otherwise clean GaN(10-10), reaction GaCl2* → GaCl* + Cl* (decomposition of an adsorbed fragment; the group's Cl moves to a surface N atom that is two bonds from its site, and its Ga atom bonds to a surface Ga atom that is three or more bonds from its site) at two bonded surface atoms (Ga-H and N-GaCl2), 1.32 nm² cell / r2SCAN+rVV10 (remark: the surface rearranged as it relaxed) / formed Cl-N bond length in the final state (FS) 1.77 Å / length of the newly formed Ga-Ga bond in the product 2.47 Å